CCSD(T)//ωB97X-D3(BJ) predicts that the gas-phase dissociative ionization e⁻ + Si(SiH3)Cl → SiCl + SiH3⁺ + 2 e⁻ (remark: not checked against measurements) has a thermodynamic threshold (T = 0 K) of 10.51 eV.
CCSD(T)//ωB97X-D3(BJ) gives the gas-phase electron-impact dissociative ionization NiF(OH) + e⁻ → OH⁺ + NiF + 2e⁻ (remark: not checked against measurements) a thermodynamic threshold (T = 0 K) of 17.15 eV.
r²SCAN-D4//ωB97X-D3(BJ) gives the gas-phase DEA pathway from IrCl(PF3) to the fragment anion PF3⁻ and its neutral counterpart IrCl (remark: not checked against measurements) a thermodynamic threshold (T = 0 K) of 2.78 eV.
PBE0-D3(BJ)//ωB97X-D3(BJ) gives the gas-phase dissociative ionization e⁻ + TaCl3(NMe2) → TaCl3⁺ + NMe2 + 2 e⁻ (remark: not checked against measurements) a thermodynamic threshold (T = 0 K) of 11.31 eV.
r²SCAN-D4//ωB97X-D3(BJ) gives the electron-attachment-induced cleavage of vapor-phase RhHCl2 into neutral RhHCl and the atomic chlorine anion (remark: not checked against measurements; a ground state's spin is unsure) a thermodynamic threshold (T = 0 K) of -0.20 eV.
CCSD(T)//ωB97X-D3(BJ) predicts that gas-phase negative ion formation via e⁻ + PdI2 → PdI⁻ + I (remark: not checked against measurements) has a thermodynamic threshold (T = 0 K) of -0.60 eV.
ωB97M-V//ωB97X-D3(BJ) predicts that the appearance of H⁺ from gaseous SnHCl2 under electron impact (co-products: SnCl2 + 2 e⁻) (remark: not checked against measurements) has a thermodynamic threshold (T = 0 K) of 14.50 eV.
CCSD(T)//ωB97X-D3(BJ) predicts that the gas-phase ion-pair formation e⁻ + PH2(OH) → PH2⁺ + OH⁻ + e⁻ (remark: not checked against measurements) has a thermodynamic threshold (T = 0 K) of 11.76 eV.
PBE0-D3(BJ)//ωB97X-D3(BJ) predicts that the gas-phase dissociative electron attachment e⁻ + 1-C4F8 → CF3CFCFCF2 + F⁻ (parent molecule: octafluoro-1-butene) (remark: not checked against measurements) has a thermodynamic threshold (T = 0 K) of 1.07 eV.
PBE0-D3(BJ)//ωB97X-D3(BJ) predicts that the gas-phase ion-pair formation e⁻ + HfF2(NMe2)2 → HfF(NMe2)2⁺ + F⁻ + e⁻ (remark: not checked against measurements) has a thermodynamic threshold (T = 0 K) of 9.54 eV.
B2GP-PLYP-D3(BJ)//ωB97X-D3(BJ) predicts that the electron-attachment-induced cleavage of vapor-phase MoOS into neutral MoS and the atomic oxygen anion (remark: not checked against measurements) has a thermodynamic threshold (T = 0 K) of 5.32 eV.
ωB97M-V//ωB97X-D3(BJ) predicts that the electron-attachment-induced cleavage of vapor-phase RuF2(OH) into neutral RuF(OH) and the atomic fluorine anion (remark: not checked against measurements) has a thermodynamic threshold (T = 0 K) of 0.18 eV.
PBE0-D3(BJ)//ωB97X-D3(BJ) gives the gas-phase dissociative ionization e⁻ + BCl2(OPh) → BCl(OPh)⁺ + Cl + 2 e⁻ (remark: not checked against measurements) a thermodynamic threshold (T = 0 K) of 11.67 eV.
PBE0-D3(BJ)//ωB97X-D3(BJ) gives the gas-phase dissociative ionization e⁻ + HfMeCl → HfCl⁺ + CH3 + 2 e⁻ (remark: not checked against measurements) a thermodynamic threshold (T = 0 K) of 10.03 eV.
PBE0-D3(BJ)//ωB97X-D3(BJ) gives the gas-phase dissociative ionization e⁻ + NiH(dmap) → Ni(dmap) + H⁺ + 2 e⁻ (dmap: 1-dimethylamino-2-propoxo) (remark: not checked against measurements) a thermodynamic threshold (T = 0 K) of 16.44 eV.
CCSD(T)//ωB97X-D3(BJ) gives the gas-phase dissociative electron attachment e⁻ + AsOI → AsI⁻ + O (remark: not checked against measurements) a thermodynamic threshold (T = 0 K) of 3.53 eV.